Computed values

| crystal | case | theory | remark | transition level above valence band of In0.5Ga0.5As (0/-2) [eV] |
|---|---|---|---|---|
| As dangling bond (backed by one Al, one Ga and one In) with O in place of the As near the interface of Al2O3 on As-terminated In0.5Ga0.5As(001) | 0.8 Å inside In0.5Ga0.5As from interface 2, where its bottom As-terminated (001) surface meets Al2O3 | HISS | one site in one model; the same calculation in HSE06 missed its lab check | 0.42 |